Computed values

PBE+U gives EuSr2WO6 (P2_1/c) an a of 5.898 angstrom, a unit-cell edge length b of 6.128 angstrom, a c of 10.31 angstrom and a cell angle beta (conventional cell) of 124.8 °.
PBEsol gives zincblende InSb a GH of 20.11 GPa, a Young's modulus (Voigt–Reuss–Hill average) of 52.13 GPa, an elastic stiffness constant C11 of 60.46 GPa, an elastic stiffness constant C12 of 33.65 GPa, an elastic stiffness constant C44 of 26.40 GPa and a VRH Poisson's ratio of 0.296. Experiment gives InSb (F-43m) a shear modulus of 24.2 GPa (zincblende, isotropic polycrystal average), a Young's modulus of 61.9 GPa (zincblende, isotropic polycrystal average), a C11 of 67.2 GPa (single crystal, 298 K, adiabatic), a C12 of 36.49 GPa (zincblende, single crystal, 298 K, adiabatic), a C44 of 30.7 GPa (single crystal, 298 K) and a Poisson's ratio of 0.27 (sphalerite).